DFT results

Q: What does PBE0-D3(BJ)/SMD//B3LYP-D4 give for the aqueous cleavage of the Si-O bond of Si(OH)3-OSiH3 (a cluster model of SiO2) by HF2⁻ (no further explicit waters, etchant at 1 mol/L, associative path) (remark: this method missed its lab check; with so few waters the separated reactants lie too high, so the etchant seems too reactive)?
A: The free energy of the pre-reaction complex with respect to the isolated reactants at 25 °C is -9.1 kJ mol⁻¹, the Gibbs free energy change at 25 °C from the separated reactants to transition state 1 (Si-F bond-forming step) is 31.2 kJ mol⁻¹, the Gibbs free energy change for forming the intermediate adduct from the separated reactants at 25 °C is 17.9 kJ mol⁻¹, the ΔG‡ of the second TS (Si–O scission with H transfer, 25 °C) measured from the separated reactants is 31.7 kJ mol⁻¹ and the free energy of the product complex with respect to the isolated reactants at 25 °C is -5.8 kJ mol⁻¹.

Task: estimate the LC-ωPBE-D3(BJ)/SMD//B3LYP-D4 result for the aqueous cleavage of the Si-Si bond of Si(SiH3)(OH)2-SiH3 (a cluster model of silicon) by OH⁻ with N(CH3)4⁺ (3 further explicit waters, etchant at 1 mol/L, its parts already together, associative path) (remark: this method missed its lab check).
Answer: free energy of the pre-reaction complex with respect to the isolated reactants at 25 °C -23.1 kJ mol⁻¹, Gibbs free energy change at 25 °C from the separated reactants to transition state 1 (Si-O bond-forming step) 33.7 kJ mol⁻¹, ΔG of the first intermediate (adduct) vs. separated reactants at 25 °C 13.9 kJ mol⁻¹, ΔG of the second intermediate vs. separated reactants (bond broken, new group bound to the center, 25 °C) -5.8 kJ mol⁻¹, ΔG(TS3, H transfer) vs. separated reactants at 25 °C -8.2 kJ mol⁻¹ and free energy of the product complex with respect to the isolated reactants at 25 °C -116.5 kJ mol⁻¹

Q: What does r2SCAN-D4/SMD//B3LYP-D4 give for the aqueous cleavage of the Si-O bond of Si(OH)3-OB(OH)3⁻ (a cluster model of borosilicate glass) by water (in neat water with 3 additional explicit waters, associative route) (remark: this method missed its lab check)?
A: The free energy of the pre-reaction complex with respect to the isolated reactants at 25 °C is -11.5 kJ mol⁻¹, the ΔG of the first intermediate (adduct) vs. separated reactants at 25 °C is 60.5 kJ mol⁻¹, the ΔG‡ of TS2 (2 H transfers) measured from the separated reactants at 25 °C is 80.4 kJ mol⁻¹, the relative Gibbs energy of the adduct INT2 (25 °C, separated reactants as zero) is 41.7 kJ mol⁻¹, the Gibbs energy ΔG of the Si–O bond-breaking transition state TS3 at 25 °C referenced to infinitely separated reactants is 45.2 kJ mol⁻¹ and the free energy of the product complex with respect to the isolated reactants at 25 °C is -6.8 kJ mol⁻¹.

Task: estimate the ωB97M-V/C-PCM//B3LYP-D4 result for the aqueous cleavage of the Si-O bond of Si(OH)3-OSi(OH)3 (a cluster model of SiO2) by HF with acetic acid (3 further explicit waters, etchant at 1 mol/L, its parts already together, associative path) (remark: this method missed its lab check).
Answer: free energy of the pre-reaction complex with respect to the isolated reactants at 25 °C 13.8 kJ mol⁻¹, Gibbs free energy change at 25 °C from the separated reactants to transition state 1 (Si-F bond-forming step) 58.4 kJ mol⁻¹, ΔG of the first intermediate (adduct) vs. separated reactants at 25 °C 34.2 kJ mol⁻¹, ΔG‡(TS2, H transfer) measured from the separated reactants at 25 °C 37.6 kJ mol⁻¹, relative Gibbs energy of the adduct INT2 (25 °C, separated reactants as zero) 30.7 kJ mol⁻¹ and Gibbs energy ΔG of the Si–O bond-breaking transition state TS3 at 25 °C referenced to infinitely separated reactants 42.9 kJ mol⁻¹

Task: estimate the LC-ωPBE-D3(BJ)/SMD//B3LYP-D4 result for acid attack by aqueous H₃O⁺ on the silicon nitride model cluster Si(NHSiH₃)(NH₂)₂-NH₂ with hydrolysis of its Si–N bond (microsolvated by 3 extra waters, 1 mol/L etchant, associative route) (remark: this method missed its lab check).
Answer: free energy of the pre-reaction complex with respect to the isolated reactants at 25 °C -22.1 kJ mol⁻¹, Gibbs free energy change at 25 °C from the separated reactants to transition state 1 (Si-O bond-forming step) -4.9 kJ mol⁻¹, ΔG of the first intermediate (adduct) vs. separated reactants at 25 °C -11.9 kJ mol⁻¹, relative Gibbs energy of the adduct INT2 (25 °C, separated reactants as zero) -2.7 kJ mol⁻¹, Gibbs energy of the third reaction intermediate (adduct) minus the summed Gibbs energies of the individual reactants at 25 °C -77.3 kJ mol⁻¹ and relative Gibbs energy of TS4 (Si-N bond breaking, 25 °C, separated reactants set to zero) -47.7 kJ mol⁻¹

Task: estimate the ωB97M-V/C-PCM//B3LYP-D4 result for the aqueous cleavage of the Si-N bond of Si(OH)3-N(CH3)2 (a cluster model of SiCN) by water (3 further explicit waters, in pure water, associative path) (remark: this method missed its lab check).
Answer: free energy of the pre-reaction complex with respect to the isolated reactants at 25 °C 5.0 kJ mol⁻¹, G_rel of the 1st TS (Si–O formation with 2-fold H transfer, 25 °C, separated reactants as reference) 45.4 kJ mol⁻¹, Gibbs free energy change for forming the intermediate adduct from the separated reactants at 25 °C -13.3 kJ mol⁻¹, ΔG‡ of the second TS (Si–N scission with H transfer, 25 °C) measured from the separated reactants -3.5 kJ mol⁻¹ and free energy of the product complex with respect to the isolated reactants at 25 °C -45.0 kJ mol⁻¹

Task: estimate the ωB97M-V/C-PCM//B3LYP-D4 result for HF₂⁻ attack on cluster-modeled low-k organosilicate (Si(OH)₂F-CH₃) in water with Si-C bond rupture (extra explicit H2O: 3, etchant: 1 mol/L, pathway: direct, no adduct) (remark: this method missed its lab check).
Answer: free energy of the pre-reaction complex with respect to the isolated reactants at 25 °C 8.4 kJ mol⁻¹, Gibbs energy of the transition state relative to the separated reactants (Si-F forms, Si-C breaks and H transfer, 25 °C) 149.3 kJ/mol and free energy of the product complex with respect to the isolated reactants at 25 °C -100.8 kJ mol⁻¹

Q: What does LC-ωPBE-D3(BJ)/SMD//B3LYP-D4 give for the reaction of HCl with NbO(OH)₂–ONbO(OH)₂ (model compound for Nb₂O₅) that cleaves the Nb–O linkage in aqueous solution (pathway with the new ligand coordinating to the metal first, 3 additional explicit waters, preformed etchant complex at 1 mol/L) (remark: this method missed its lab check; includes the metal's uptake of water; the metal may hold too few waters; forms with a further bridge, which can be much lower, were left out)?
A: The free energy of the pre-reaction complex with respect to the isolated reactants at 25 °C is -33.3 kJ mol⁻¹, the Gibbs free energy change at 25 °C from the separated reactants to transition state 1 (Nb-Cl bond-forming step) is -9.3 kJ mol⁻¹, the G_rel of the 1st intermediate (intact bond, new metal-bound group other than H2O, T = 25 °C, referenced to separated reactants) is -49.0 kJ mol⁻¹, the ΔG‡ of TS2 (2 H transfers) measured from the separated reactants at 25 °C is 0.4 kJ mol⁻¹, the ΔG(IM2) relative to isolated reactants (bond unbroken, new metal-bound group other than H₂O, T = 25 °C) is -27.0 kJ mol⁻¹ and the Gibbs energy ΔG of the Nb–O bond-breaking transition state TS3 at 25 °C referenced to infinitely separated reactants is 5.7 kJ mol⁻¹.

Task: estimate the PBE0-D3(BJ)/SMD//B3LYP-D4 result for the reaction of NH₃ with Si(OSiH₃)₂(OH)–OSiH₃ (model compound for SiO₂) that cleaves the Si–O linkage in aqueous solution (microsolvated by 3 extra waters, 1 mol/L etchant, associative route) (remark: this method missed its lab check).
Answer: free energy of the pre-reaction complex with respect to the isolated reactants at 25 °C 3.4 kJ mol⁻¹, Gibbs free energy change at 25 °C from the separated reactants to transition state 1 (Si-N bond-forming step) 61.3 kJ mol⁻¹, ΔG of the first intermediate (adduct) vs. separated reactants at 25 °C 46.4 kJ mol⁻¹, ΔG_TS2 relative to the free reactants (Si-O bond forming, T = 25 °C) 89.3 kJ mol⁻¹, relative Gibbs energy of the adduct INT2 (25 °C, separated reactants as zero) 83.7 kJ mol⁻¹ and Gibbs free energy of TS3 (2 H transfers) relative to the separated reactants at 25 °C 112.4 kJ mol⁻¹

Q: What does PBE0-D3(BJ)/SMD//B3LYP-D4 give for the aqueous reaction of the OH⁻ ion with Zr(OH)₃-NHZr(OH)₃ (a model cluster for the oxidised surface of zirconium nitride) that breaks the Zr–N bond (microsolvated by 3 additional H2O, c(etchant) = 1 mol/L, bond hydrolysis) (remark: this method missed its lab check; includes the metal's uptake of water; the metal may hold too few waters; forms with a further bridge, which can be much lower, were left out)?
A: The free energy of the pre-reaction complex with respect to the isolated reactants at 25 °C is -132.6 kJ mol⁻¹ and the free energy of the product complex with respect to the isolated reactants at 25 °C is -167.4 kJ mol⁻¹.

Task: estimate the ωB97M-V/C-PCM//B3LYP-D4 result for acid hydrolysis of the Si–N bond in SiH₂(NH₂)-NHSiH₃ (a cluster model of H-rich nitride or polysilazane) by H₃O⁺ in aqueous solution (microsolvated by 3 extra waters, 1 mol/L etchant, associative route) (remark: this method missed its lab check).
Answer: free energy of the pre-reaction complex with respect to the isolated reactants at 25 °C -14.0 kJ mol⁻¹, ΔG of the first intermediate (adduct) vs. separated reactants at 25 °C -24.5 kJ mol⁻¹, relative Gibbs energy of the adduct INT2 (25 °C, separated reactants as zero) -7.6 kJ mol⁻¹, ΔG(TS3, H transfer) vs. separated reactants at 25 °C -1.9 kJ mol⁻¹, Gibbs energy of the third reaction intermediate (adduct) minus the summed Gibbs energies of the individual reactants at 25 °C -53.9 kJ mol⁻¹ and free energy of the product complex with respect to the isolated reactants at 25 °C -68.0 kJ mol⁻¹

Task: estimate the ωB97M-V/SMD//B3LYP-D4 result for the aqueous cleavage of the Si-N bond of Si(NH2)3-NHSiH3 (a cluster model of silicon nitride) by water (helped by NH4⁺) (microsolvated by 3 extra waters, 1 mol/L etchant, associative route) (remark: this method missed its lab check).
Answer: free energy of the pre-reaction complex with respect to the isolated reactants at 25 °C 15.7 kJ mol⁻¹, free energy of TS1 (Si–O formation with H transfer) relative to the isolated reactants at 25 °C 41.9 kJ mol⁻¹, ΔG of the first intermediate (adduct) vs. separated reactants at 25 °C -4.8 kJ mol⁻¹, ΔG‡(TS2, H transfer) measured from the separated reactants at 25 °C 7.1 kJ mol⁻¹, relative Gibbs energy of the adduct INT2 (25 °C, separated reactants as zero) -23.9 kJ mol⁻¹ and Gibbs energy of the third reaction intermediate (adduct) minus the summed Gibbs energies of the individual reactants at 25 °C -15.2 kJ mol⁻¹

Q: What does r2SCAN-D4/SMD//B3LYP-D4 give for the rupture of the Si–N linkage of Si(NHSiH₃)₂(OH)–NHSiH₃ (a molecular model of silicon nitride) by H₃PO₄ and H₃O⁺ acting together in water (microsolvated by 3 additional H2O, c(preassociated etchant) = 1 mol/L, associative path) (remark: this method missed its lab check)?
A: The free energy of the pre-reaction complex with respect to the isolated reactants at 25 °C is 8.6 kJ mol⁻¹, the Gibbs free energy change at 25 °C from the separated reactants to transition state 1 (Si-O bond-forming step) is 40.0 kJ mol⁻¹, the ΔG of the first intermediate (adduct) vs. separated reactants at 25 °C is 7.9 kJ mol⁻¹, the relative Gibbs energy of the adduct INT2 (25 °C, separated reactants as zero) is -4.2 kJ mol⁻¹, the ΔG‡(TS2, H transfer) measured from the separated reactants at 25 °C is -4.0 kJ mol⁻¹ and the Gibbs energy of the third reaction intermediate (adduct) minus the summed Gibbs energies of the individual reactants at 25 °C is -10.7 kJ mol⁻¹.

Q: What does r2SCAN-D4/SMD//B3LYP-D4 give for the aqueous oxidation of the Si-Si bond of SiF-Si across the dimer of a nine-atom cage cut from Si(100) and capped with H (a cluster model of silicon) by peracetic acid (3 extra explicit H2O, [etchant] = 1 M, multistep oxidation pathway) (remark: this method missed its lab check)?
A: The free energy of the pre-reaction complex with respect to the isolated reactants at 25 °C is 22.3 kJ mol⁻¹, the free energy of TS1 (Si–O formation with H transfer) relative to the isolated reactants at 25 °C is 55.0 kJ mol⁻¹, the Gibbs free energy change for forming the intermediate adduct from the separated reactants at 25 °C is 57.7 kJ mol⁻¹, the Gibbs free energy change from the free reactants to the second transition state (Si–O bond forms as the Si–Si and O–O bonds break, with 2 hydrogen transfers) at 25 °C is 41.5 kJ mol⁻¹ and the free energy of the product complex with respect to the isolated reactants at 25 °C is -476.2 kJ mol⁻¹.

Task: estimate the PBE0-D3(BJ)/SMD//B3LYP-D4 result for the aqueous cleavage of the Ga-As bond of Ga(OH)2(H2O)-AsH2 (a cluster model of GaAs) by OH⁻ (no further explicit waters, etchant at 1 mol/L, hydrolysis) (remark: this method missed its lab check; includes the metal's uptake of water; the metal may hold too few waters; with so few waters the separated reactants lie too high, so the etchant seems too reactive).
Answer: free energy of the pre-reaction complex with respect to the isolated reactants at 25 °C -92.0 kJ mol⁻¹, ΔG‡ of the first step (concerted Ga–O formation and Ga–As cleavage) measured from the separated reactants at 25 °C -0.8 kJ mol⁻¹, Gibbs energy of the intermediate relative to the separated reactants (with the bond broken and no new group other than water on the metal, 25 °C) -21.9 kJ/mol and free energy of the product complex with respect to the isolated reactants at 25 °C -83.6 kJ mol⁻¹

Q: What does ωB97M-V/SMD//B3LYP-D4 give for the aqueous cleavage of the Si-O bond of Si(OH)3-OCH3 (a cluster model of deposited SiO2) by acid hydrolysis with H3O⁺ (microsolvated by 3 extra waters, 1 mol/L etchant, associative route) (remark: this method missed its lab check; probably too high, as the hydronium must stay beside the bond)?
A: The free energy of the pre-reaction complex with respect to the isolated reactants at 25 °C is 26.1 kJ mol⁻¹, the free energy of TS1 (Si–O formation with H transfer) relative to the isolated reactants at 25 °C is 67.1 kJ mol⁻¹, the Gibbs free energy change for forming the intermediate adduct from the separated reactants at 25 °C is 55.6 kJ mol⁻¹, the ΔG‡ of the second TS (Si–O scission with H transfer, 25 °C) measured from the separated reactants is 64.6 kJ mol⁻¹ and the free energy of the product complex with respect to the isolated reactants at 25 °C is 27.8 kJ mol⁻¹.

Q: What does ωB97M-V/SMD//B3LYP-D4 give for the cleavage of the W–O bond by aqueous OH⁻ in the WO₂(OH)-OWO₂OH cluster model of WO₃ (microsolvated by 3 additional H2O, c(etchant) = 1 mol/L, bond hydrolysis) (remark: this method missed its lab check; includes the metal's uptake of water; the metal may hold too few waters; forms with a further bridge, which can be much lower, were left out)?
A: The free energy of the pre-reaction complex with respect to the isolated reactants at 25 °C is -118.5 kJ mol⁻¹, the transition-state Gibbs energy with respect to the separated reactants (W–O scission, 25 °C) is -67.8 kJ mol⁻¹ and the free energy of the product complex with respect to the isolated reactants at 25 °C is -75.4 kJ mol⁻¹.

Q: What does r2SCAN-D4/SMD//B3LYP-D4 give for silicon–chlorine bond hydrolysis in SiCl₂(OH)-Cl by liquid water (in neat water with 3 additional explicit waters, associative route) (remark: this method missed its lab check)?
A: The free energy of the pre-reaction complex with respect to the isolated reactants at 25 °C is 2.6 kJ mol⁻¹, the Gibbs free energy change at 25 °C from the separated reactants to transition state 1 (Si-O bond-forming step) is 34.9 kJ mol⁻¹, the ΔG of the first intermediate (adduct) vs. separated reactants at 25 °C is 14.6 kJ mol⁻¹, the relative Gibbs energy of the adduct INT2 (25 °C, separated reactants as zero) is 0.0 kJ mol⁻¹, the Gibbs energy ΔG of the Si–Cl bond-breaking transition state TS3 at 25 °C referenced to infinitely separated reactants is 1.5 kJ mol⁻¹ and the free energy of the product complex with respect to the isolated reactants at 25 °C is -48.4 kJ mol⁻¹.

Task: estimate the LC-ωPBE-D3(BJ)/SMD//B3LYP-D4 result for the rupture of the Si–N linkage of Si(NH₂)(OH)₂–N(SiH₃)₂ (a molecular model of silicon nitride) by HF and H₃O⁺ acting together in water (microsolvated by 3 additional H2O, c(preassociated etchant) = 1 mol/L, associative path) (remark: this method missed its lab check).
Answer: free energy of the pre-reaction complex with respect to the isolated reactants at 25 °C -13.8 kJ mol⁻¹, free energy of TS1 (Si–F formation with H transfer) relative to the isolated reactants at 25 °C -1.4 kJ mol⁻¹, ΔG of the first intermediate (adduct) vs. separated reactants at 25 °C -39.5 kJ mol⁻¹, ΔG‡(TS2, H transfer) measured from the separated reactants at 25 °C -16.6 kJ mol⁻¹, relative Gibbs energy of the adduct INT2 (25 °C, separated reactants as zero) -48.7 kJ mol⁻¹ and Gibbs energy ΔG of the Si–N bond-breaking transition state TS3 at 25 °C referenced to infinitely separated reactants -29.3 kJ mol⁻¹

Task: estimate the LC-ωPBE-D3(BJ)/SMD//B3LYP-D4 result for the aqueous cleavage of the Si-O bond of Si(OH)3-OH by HF2⁻ (1 further explicit water, etchant at 1 mol/L, associative path) (remark: this method missed its lab check; with so few waters the separated reactants lie too high, so the etchant seems too reactive).
Answer: free energy of the pre-reaction complex with respect to the isolated reactants at 25 °C 12.4 kJ mol⁻¹, Gibbs free energy change at 25 °C from the separated reactants to transition state 1 (Si-F bond-forming step) 44.0 kJ mol⁻¹, Gibbs free energy change for forming the intermediate adduct from the separated reactants at 25 °C 29.0 kJ mol⁻¹, ΔG‡ of the second TS (Si–O scission with H transfer, 25 °C) measured from the separated reactants 33.6 kJ mol⁻¹ and free energy of the product complex with respect to the isolated reactants at 25 °C 6.5 kJ mol⁻¹

Task: estimate the LC-ωPBE-D3(BJ)/SMD//B3LYP-D4 result for the wet-etch step in which aqueous F⁻ breaks the Si-H bond on silicon (modeled as the cluster SiH₂(SiH₃)-H) (microsolvated by 3 extra waters, 1 mol/L etchant, associative route) (remark: this method missed its lab check).
Answer: free energy of the pre-reaction complex with respect to the isolated reactants at 25 °C 31.7 kJ mol⁻¹, Gibbs free energy change at 25 °C from the separated reactants to transition state 1 (Si-F bond-forming step) 66.6 kJ mol⁻¹, Gibbs free energy change for forming the intermediate adduct from the separated reactants at 25 °C 64.4 kJ mol⁻¹, ΔG(separated reactants → TS2) for Si–H bond cleavage with transfer of H at 25 °C 118.6 kJ mol⁻¹ and free energy of the product complex with respect to the isolated reactants at 25 °C -6.7 kJ mol⁻¹

Q: What does PBE0-D3(BJ)/SMD//B3LYP-D4 give for aqueous-phase Si–O bond scission in the SiO₂ cluster model Si(OH)₂F-OSiH₃ by HO₂⁻ without O–O cleavage in the anion (microsolvated by 3 extra waters, 1 mol/L etchant, associative route) (remark: this method missed its lab check)?
A: The free energy of the pre-reaction complex with respect to the isolated reactants at 25 °C is -30.8 kJ mol⁻¹, the Gibbs free energy change at 25 °C from the separated reactants to transition state 1 (Si-O bond-forming step) is 10.4 kJ mol⁻¹, the Gibbs free energy change for forming the intermediate adduct from the separated reactants at 25 °C is -17.2 kJ mol⁻¹, the ΔG‡(TS2) with respect to the separated reactants for Si–O bond scission at 25 °C is 36.9 kJ mol⁻¹ and the free energy of the product complex with respect to the isolated reactants at 25 °C is -4.1 kJ mol⁻¹.

Task: estimate the r2SCAN-D4/SMD//B3LYP-D4 result for the aqueous oxidation of the Si-Si bond of SiH(OH)-SiH2 in the ring SiH(OH)(SiH2)4 (a cluster model of amorphous silicon) by HO2⁻ (3 extra explicit H2O, [etchant] = 1 M, multistep oxidation pathway) (remark: this method missed its lab check).
Answer: free energy of the pre-reaction complex with respect to the isolated reactants at 25 °C -19.0 kJ mol⁻¹, Gibbs free energy change at 25 °C from the separated reactants to transition state 1 (Si-O bond-forming step) 10.6 kJ mol⁻¹, Gibbs free energy change for forming the intermediate adduct from the separated reactants at 25 °C -11.5 kJ mol⁻¹, relative Gibbs energy of TS2 at 25 °C (forming Si-O, breaking Si-Si and O-O, transferring H, separated reactants = 0) -18.3 kJ mol⁻¹ and free energy of the product complex with respect to the isolated reactants at 25 °C -529.3 kJ mol⁻¹

Task: estimate the LC-ωPBE-D3(BJ)/SMD//B3LYP-D4 result for the oxidation reaction between H₂O₂(aq) and the silicon-carbon bond of Si(OH)₃-CH₃ (cluster representation of a low-permittivity organosilicate) (3 extra explicit H2O, [etchant] = 1 M, multistep oxidation pathway) (remark: this method missed its lab check).
Answer: free energy of the pre-reaction complex with respect to the isolated reactants at 25 °C 21.7 kJ mol⁻¹, Gibbs free energy change for forming the intermediate adduct from the separated reactants at 25 °C 109.0 kJ mol⁻¹, Gibbs energy of the second transition state relative to the separated reactants (C-O forms, Si-C breaks and O-O breaks, 25 °C) 199.8 kJ/mol and free energy of the product complex with respect to the isolated reactants at 25 °C -313.7 kJ mol⁻¹

Task: estimate the ωB97M-V/SMD//B3LYP-D4 result for Si–H bond cleavage by H2O in the Si(GeH₃)₂(SiH₃)–H cluster model of SiGe in aqueous solution (in neat water with 3 additional explicit waters, associative route) (remark: this method missed its lab check).
Answer: free energy of the pre-reaction complex with respect to the isolated reactants at 25 °C 19.9 kJ mol⁻¹, Gibbs free energy change for forming the intermediate adduct from the separated reactants at 25 °C 117.3 kJ mol⁻¹, ΔG(TS2) vs. separated reactants (Si-H breaks, 2 H transfers, 25 °C) 142.0 kJ mol⁻¹ and free energy of the product complex with respect to the isolated reactants at 25 °C -22.3 kJ mol⁻¹

Q: What does ωB97M-V/SMD//B3LYP-D4 give for the reaction in water in which HF, acting with H₃PO₄, cleaves the Si–O bond of a Si(OH)₂F-OSi(OH)₃ cluster used to model SiO₂ (microsolvated by 3 additional H2O, c(preassociated etchant) = 1 mol/L, associative path) (remark: this method missed its lab check)?
A: The free energy of the pre-reaction complex with respect to the isolated reactants at 25 °C is 22.9 kJ mol⁻¹, the free energy of TS1 (Si–F formation with H transfer) relative to the isolated reactants at 25 °C is 43.4 kJ mol⁻¹, the ΔG of the first intermediate (adduct) vs. separated reactants at 25 °C is 23.8 kJ mol⁻¹, the ΔG‡(TS2, H transfer) measured from the separated reactants at 25 °C is 47.7 kJ mol⁻¹, the relative Gibbs energy of the adduct INT2 (25 °C, separated reactants as zero) is 44.5 kJ mol⁻¹ and the free energy of the product complex with respect to the isolated reactants at 25 °C is 12.1 kJ mol⁻¹.

Q: What does r2SCAN-D4/SMD//B3LYP-D4 give for the reaction of HF with GaCl₂(H₂O)–PH₂ (model compound for GaP) that cleaves the Ga–P linkage in aqueous solution (with 3 extra explicit water molecules and 1 M etchant, route where the new group first attaches to the metal) (remark: this method missed its lab check; includes the metal's uptake of water; the metal may hold too few waters)?
A: The free energy of the pre-reaction complex with respect to the isolated reactants at 25 °C is 1.7 kJ mol⁻¹, the free energy of TS1 (Ga–F formation with H transfer) relative to the isolated reactants at 25 °C is 18.7 kJ mol⁻¹, the G_rel of the 1st intermediate (intact bond, new metal-bound group other than H2O, T = 25 °C, referenced to separated reactants) is -5.0 kJ mol⁻¹, the ΔG‡(TS2, H transfer) measured from the separated reactants at 25 °C is 25.0 kJ mol⁻¹, the ΔG(IM2) relative to isolated reactants (bond unbroken, new metal-bound group other than H₂O, T = 25 °C) is -11.1 kJ mol⁻¹ and the free energy of the product complex with respect to the isolated reactants at 25 °C is -22.4 kJ mol⁻¹.

Task: estimate the ωB97M-V/C-PCM//B3LYP-D4 result for the reaction of HF with Sc(OH)₂(H₂O)–OSc(OH)₂(H₂O) (model compound for Sc₂O₃) that cleaves the Sc–O linkage in aqueous solution (with 3 extra explicit water molecules and 1 M etchant, route where the new group first attaches to the metal) (remark: this method missed its lab check; includes the metal's uptake of water; the metal may hold too few waters; forms with a further bridge, which can be much lower, were left out).
Answer: free energy of the pre-reaction complex with respect to the isolated reactants at 25 °C -85.5 kJ mol⁻¹, Gibbs free energy change at 25 °C from the separated reactants to transition state 1 (Sc-F bond-forming step) -52.7 kJ mol⁻¹, G_rel of the 1st intermediate (intact bond, new metal-bound group other than H2O, T = 25 °C, referenced to separated reactants) -146.3 kJ mol⁻¹, ΔG‡ of TS2 (2 H transfers) measured from the separated reactants at 25 °C -91.0 kJ mol⁻¹, ΔG(IM2) relative to isolated reactants (bond unbroken, new metal-bound group other than H₂O, T = 25 °C) -93.8 kJ mol⁻¹ and Gibbs energy ΔG of the Sc–O bond-breaking transition state TS3 at 25 °C referenced to infinitely separated reactants -81.3 kJ mol⁻¹

Q: What does ωB97M-V/C-PCM//B3LYP-D4 give for the wet chemical oxidation of the Si-Ge bond in SiGe (cluster model SiH(SiH₃)₂-GeH₃) by HO₂⁻ in water (3 extra explicit H2O, [etchant] = 1 M, multistep oxidation pathway) (remark: this method missed its lab check)?
A: The free energy of the pre-reaction complex with respect to the isolated reactants at 25 °C is 25.2 kJ mol⁻¹, the Gibbs free energy change at 25 °C from the separated reactants to transition state 1 (Si-O bond-forming step) is 27.2 kJ mol⁻¹, the Gibbs free energy change for forming the intermediate adduct from the separated reactants at 25 °C is 1.7 kJ mol⁻¹, the Gibbs free energy of TS2 (Ge–O bond formation, Si–Ge and O–O bond cleavage, H transfer) relative to the separated reactants at 25 °C is 41.2 kJ mol⁻¹ and the free energy of the product complex with respect to the isolated reactants at 25 °C is -402.1 kJ mol⁻¹.

Q: What does r2SCAN-D4/SMD//B3LYP-D4 give for the reaction of HF with Ga(OH)₂(H₂O)–NHGa(OH)₂(H₂O) (model compound for GaN) that cleaves the Ga–N linkage in aqueous solution (with 3 extra explicit water molecules and 1 M etchant, route where the new group first attaches to the metal) (remark: this method missed its lab check; includes the metal's uptake of water; the metal may hold too few waters; forms with a further bridge, which can be much lower, were left out)?
A: The free energy of the pre-reaction complex with respect to the isolated reactants at 25 °C is -18.4 kJ mol⁻¹, the free energy of TS1 (Ga–F formation with H transfer) relative to the isolated reactants at 25 °C is 3.4 kJ mol⁻¹, the ΔG(INT) relative to isolated reactants (bond unbroken, new metal-bound group other than H₂O, T = 25 °C) is -34.0 kJ mol⁻¹, the ΔG‡(TS2) with respect to the separated reactants for Ga–N bond scission at 25 °C is 17.4 kJ mol⁻¹ and the free energy of the product complex with respect to the isolated reactants at 25 °C is -47.1 kJ mol⁻¹.

Task: estimate the ωB97M-V/SMD//B3LYP-D4 result for the aqueous cleavage of the Al-O bond of Al(OH)2(H2O)-OSi(OH)3 (a cluster model of a silicate of Al) by water (helped by NH3) (microsolvated by 3 additional H2O, c(etchant) = 1 mol/L, bond hydrolysis) (remark: this method missed its lab check; includes the metal's uptake of water; the metal may hold too few waters; forms with a further bridge, which can be much lower, were left out).
Answer: free energy of the pre-reaction complex with respect to the isolated reactants at 25 °C -40.2 kJ mol⁻¹, transition-state Gibbs energy with respect to the separated reactants (Al–O scission, 25 °C) 41.8 kJ mol⁻¹ and free energy of the product complex with respect to the isolated reactants at 25 °C -23.9 kJ mol⁻¹

Q: What does r2SCAN-D4/SMD//B3LYP-D4 give for the aqueous cleavage of the Si-O bond of Si(OSi(OH)3)2F-OSi(OH)3 (a cluster model of SiO2) by HF2⁻ (3 further explicit waters, etchant at 1 mol/L, associative path) (remark: this method missed its lab check)?
A: The free energy of the pre-reaction complex with respect to the isolated reactants at 25 °C is -25.5 kJ mol⁻¹, the free energy of TS1 (Si–F formation with H transfer) relative to the isolated reactants at 25 °C is 23.3 kJ mol⁻¹, the ΔG of the first intermediate (adduct) vs. separated reactants at 25 °C is 2.4 kJ mol⁻¹, the ΔG‡(TS2, H transfer) measured from the separated reactants at 25 °C is 11.3 kJ mol⁻¹, the relative Gibbs energy of the adduct INT2 (25 °C, separated reactants as zero) is 8.6 kJ mol⁻¹ and the Gibbs energy ΔG of the Si–O bond-breaking transition state TS3 at 25 °C referenced to infinitely separated reactants is 21.4 kJ mol⁻¹.